DFT results

LDA run on rhombohedral ScSbSe3 (R3m) finished: elastic constant C13 = 21.20 GPa, elastic constant C33 = 62.36 GPa, elastic constant C44 = 23.41 GPa, Poisson's ratio (Hill average) = 0.241
HSE06 run on tetragonal VCuAl(100) surface (P4/nmm), thickness t = 7.6 Å (remark: doubtful: it includes the strain energy of another functional's geometry) finished: surface energy = 2.12 J/m²